First-principles data

SnHgCu2Se2S2 [No. 5]
functional: r2SCAN meta-GGA
formation energy: -0.4 eV/atom

Sn3Ag4YTe8 [No. 166]
functional: r2SCAN meta-GGA
formation energy: -0.4 eV/atom

FrRbS [Pnma]
functional: rev-vdW-DF2
calculated energy gap: 1.8 eV

Si3C3H [No. 166]
functional: r2SCAN+rVV10
shear elastic modulus: 76 GPa
E: 183 GPa